compound  symmetry  system  functional  remark  result
Ag2In4AsPTe4  C222  -  LAK  -  mean electron effective mass 0.06 m_e
AgAu3Ga3  Fmm2  -  r2SCAN  -  mean distance from Au to its 12 nearest neighbours 2.910 Å
Ti2Pd3  C2/m  Al substituting for Pd (next to 7 Pd and 5 Ti), 1 in 18  rMS-RPBEl  doubtful: it includes the strain energy of another functional's geometry  substitution energy 0.05 eV
vacancy-ordered double perovskite Rb2HfCl6  -  -  r2SCAN  -  calculated widest gap near the Fermi level 4.546 eV; calculated gap between filled and empty levels 4.546 eV